DFT results

MnFePt2Ni12 (P4/mmm) by SOGGA11 -> mean density of states in a window of roughly ±0.4 eV centred on EF 1.450 states/eV per atom, largest local spin magnetic moment μ_spin 3.006 μB
La3In2Ge (P-3m1, no. 164), (10-10) surface plane, slab thickness = 14.0 Å by AM05 -> mean density of states in a window of roughly ±0.2 eV centred on EF 0.884 states/eV per atom
Ta3MoSi2 (Fmm2), (110) surface, 6.5 Å film by HSE -> vacuum work function 4.13 eV
Zr3Pd4 (R-3, no. 148), In incorporated on the Pd sublattice (site 2 of 3), on 1 of 16 sublattice sites by r²SCAN -> substitutional energy 0.85 eV